Formula  Symmetry  System  Theory  ⁶⁹Ga quadrupolar coupling constant CQ [MHz]  Integrated spin magnetization in the atom's Voronoi volume [electrons]
wurtzite GaN  P63mc  Fe on Ga's site next to Li on Ga's site, charge -2, spin 5/2, about Cs symmetry, nucleus: Ga with 4 N at 1.88 to 1.99 Å, 3.14 Å from the atom with the most spin, mean of 2 alike  DD-PBE0 on HSE06 geometries  -18.5  0.019